DFT results

N-for-O substitution in amorphous In-Zn oxide with 5 In to every 1 Zn, O site, d(Zn–O) = 1.87, 1.91 Å and d(In–O) = 2.03 Å in the defect-free cell
functional: HSE06 (relaxed in HSE06)
remark: a learned potential made the glass; not checked against measurements, and a related check on crystals missed; one site in one model
effective U of the defect: 0.15 eV

(101) surface of α-cristobalite SiO$_2$ with 4.9 single Si-OH groups per nm², reaction O-H* + HfCl4 → O-HfCl3* + HCl, cell footprint 1.63 nm²
functional: r2SCAN+rVV10
Bader charge of the reacting Hf atom at the transition state: 2.52 e
Bader charge of the reacting Cl atom at the transition state: -0.57 e

Hf$_{0.5}$Zr$_{0.5}$O$_2$(100) thin-film capacitor (tetragonal P42/nmc phase, Mo(110) electrodes, short-circuited), 8 cation planes thick, ordered alloy, clamped to the polar phase's lattice, pseudocubic indices, fourfold axis in the plane along the polar phase's long axis, bcc Mo strained to fit the film, abrupt single-domain model, at the narrower of its two interfaces
functional: r2SCAN+rVV10
remark: not checked against measurements
density of atomic contacts across the interface between film-side Zr and electrode-side Mo: 15.1 per nm²
d$_{min}$(Zr_film–Mo_electrode): 2.94 Å
average Zr(film)–Mo(electrode) bond length: 3.37 Å

Cu [Fm$\bar{3}$m, cubic], interstitial-substitutional O-P pair (P on the Cu site), 108-site supercell, pair separation 3.24 Å, 3 common host neighbors, O coordinated by 6 Cu
functional: r2SCAN
remark: not checked against measurements; may not be converged with the k-mesh
binding energy of the complex (positive if association is favoured): 0.016 eV

gas-phase dissociative electron attachment e⁻ + TiCl2(NEtMe) → TiCl(NEtMe)⁻ (rearranged) + Cl
functional: PBE0-D3(BJ)//ωB97X-D3(BJ)
remark: not checked against measurements
0 K thermochemical limit for the reaction: 4.26 eV

hydroxylated (001) surface of anatase TiO$_2$ with 4.7 terminal OH groups per nm², N atom (in NH4, which has no bond to the surface; bonded to 4 H; donating 3 H bonds to O) of reacted NH3 (turned into NH4 (with H from the slab, with no bond to the surface)), adsorbate coverage of 0.78 per nm²
functional: PBEsol ΔSCF on r2SCAN+rVV10 geometries
remark: not checked against measurements; the real surface's full reconstruction is left out; other products may be lower
N 1s XPS peak shift in binding energy, referenced to N with 3 bonded H neighbours in NH$_3$ vapour: 1.81 eV

a-Ga-Zn-O (Ga:Zn = 1:5) containing an H_i defect, E$_F$ at CBM, ½H$_2$ as reference state, 150-atom structure no. 7
functional: DD-PBE0
remark: a learned potential made the glass; not checked against measurements; includes a lasting rearrangement of the glass
energy of formation at the most favourable site as a hydroxyl group with two neighbouring trapped electrons (charge -1): -0.51 eV

first transition state in the aqueous cleavage of the Si-O bond of Si(CH2Cl)(OH)2-OSiH3 (a cluster model of a low-k film or a silane's monolayer) by acid hydrolysis with H3O⁺, 3 further explicit waters, etchant at 1 mol/L, associative path; at this point: Si-O forms and H transfer
functional: B3LYP-D4/C-PCM
Si–O distance to the leaving group: 1.813 Å
imag. freq. (abs. value): 509 cm^-1
r(Si–O, forming): 1.985 Å
angle between the forming bond and the leaving-group bond: 178 °

bare Ir(111), C atom (bonded to H, 2 C and Pt) of intact adsorbed Pt(MeCp)Me3, coverage 0.98 per nm²
functional: RPBE ΔSCF on r2SCAN+rVV10 geometries
remark: its lab check passed, but had no case like this
C 1s core-level binding energy relative to E$_F$ (calibrated against one experimental peak): 284.01 eV

HF$_2$⁻ attack in aqueous solution that breaks the Si–Si bond of SiH(OH)-Si on a (100)-type edge of a ten-atom silicon cage passivated with hydrogen, plus 3 explicit H2O, etchant conc. 1 M, proceeding associatively
functional: LC-ωPBE-D3(BJ)/SMD//B3LYP-D4
remark: this method missed its lab check; the vibrations don't confirm a saddle
Δ‡G at 25 °C (greatest increase from the reactants or any preceding local minimum): 82.2 kJ mol⁻¹
log10 of the Eyring rate constant per bond (s⁻¹) at 25 °C and 1 M etchant: -1.6

tetragonal P42/nmc ZrO$_2$ with La substituting 6.25% of the cation sites and charge-compensating vacancies on 1.56% of the O sites, lattice-matched to the polar phase's (111) plane under +2% biaxial strain, own minimum-energy orientation, cation disorder from a single Zr$_{30}$La$_2$O$_{63}$ SQS
functional: r2SCAN
remark: not checked against measurements; the tetragonal cell is distorted, and is tetragonal only on average
mean optical dielectric constant: 4.97

hydroxylated monoclinic HfO2(-111), with 2.3 terminal OH and 2.3 bridging OH per nm², N atom (in C6H18N3Zr; bonded to 2 C and Zr) of reacted Zr(NMe2)4 (split into C6H18N3Zr (on Hf and O) and C2H7N (with H from the slab, with no bond to the surface)), coverage 0.76 per nm²
functional: PBEsol ΔSCF on r2SCAN+rVV10 geometries
remark: its lab check passed, but had no case like this; other products may be lower
binding energy E$_b$ of the nitrogen 1s level with respect to the vacuum level of the surface without adsorbates (calibrated to one measured line): 402.81 eV

reaction 2 Ni(CH2CHCH2)Cp(g) + 1/2 Si2Cl6(g) + 11/10 H2(g) → Ni2Si(s) + 16/5 CpH(g) + 3 HCl(g)
functional: ωB97M-V with measured sublimation enthalpies and rev-vdW-DF2's formation energy of the solid
remark: this method missed its lab check
ΔH$_{rxn}$(298 K): -1.24 eV

Al(N(CH$_3$)$_2$)3I → Al(N(CH$_3$)$_2$)3 + I (all species adsorbed, Al$_3$Ti(110), Al termination)
functional: rev-vdW-DF2
remark: this method missed its lab check
energy barrier for the surface reaction from the adsorbed initial state: 0.66 eV

reaction Ru(PhEt)(chd)* → Ru(cyclo[C(CHCH3)CHCHCHCHCH])(chd)* + H* on Ru(0001) precovered with 0.6 PhEt per nm², 1.59 nm² cell, PhEt: ethylbenzene, chd: 1,3-cyclohexadiene
functional: harmonic transition-state theory on r2SCAN+rVV10//rev-vdW-DF2
remark: the same calculation in rev-vdW-DF2 missed its lab check on clean surfaces' barriers; may be too fast, as any rise to the separated fragments isn't counted
log10(k$_1$/s⁻¹), forward step, T = 200 °C: 10.8
log10(k$_1$/s⁻¹), forward step, T = 300 °C: 11.2
log10(k$_1$/s⁻¹), forward step, T = 400 °C: 11.5

gas-phase negative ion formation via e⁻ + CBrI → CBr⁻ + I
functional: r2SCAN-D4//ωB97X-D3(BJ)
remark: not checked against measurements
0 K thermochemical limit for the reaction: 0.47 eV